Calculations on the (02-21) face of rhombohedral Si13C14P (R3) with r2SCAN yield a surface energy γ of 3.33 J/m2.
Calculations on the (001) face of tetragonal TiV3O (P4/mmm) with PBEsol (remark: perhaps lowered by a distortion) yield a surface energy γ of 4.25 J/m2.